First-principles data

Compound; Space group; Theory; E_form [eV/atom]
ScZrSnC; P-3m1; vdW-DF-cx; -0.87
rhombohedral RbIrSe₂; #166; r2SCAN; -0.75